Calculated properties

DFT-r2SCAN predicts that Si in the fcc-Cu Σ9(111)/(-1-15)[1-10] asymmetric tilt GB (substituting for Cu 1.5 Å from the boundary plane, one solute atom per 1.00 nm²) (remark: this method missed its lab check) has a segregation energy from a substitutional site in bulk Cu (negative if bound) of -0.13 eV.